Formula; Space group; Method; Result
Au₄In₂Sc₃Zn₂; P3̄m1; DFT-r2SCAN; "intraband plasma frequency 4.28 eV; v_F,rms 5.18 ×10⁵ m/s; λ × ρ_0 15.3 ×10⁻¹⁶ Ω m²; lowest free-carrier plasma energy 4.13 eV; largest intraband plasma frequency 4.56 eV; ρ × λ (best axis) 13.1 ×10⁻¹⁶ Ω m²"
Na2GaCrF8; Cmmm; r²SCAN+U; "magnitude of the Ga quadrupole coupling constant 42.0 MHz; highest-frequency Ga NQR line 22.4 MHz; EFG tensor eigenvalue V_zz for Cr -8.05 ×10²¹ V/m²; Cr quadrupolar asymmetry parameter η_Q 0.33; magnitude of the Cr quadrupole coupling constant 29.2 MHz; highest-frequency Cr NQR line 14.9 MHz"
AgTiO(PO4); Pna21; DFT-r2SCAN; "energy above the convex hull 17 meV per atom; cohesive energy (E_coh) 5.51 eV atom⁻¹; calculated density 4.27 g/cc"
Cd₂Mn₃O₈; C2/m; DFT-HSE06; theoretical band-gap energy 3.01 eV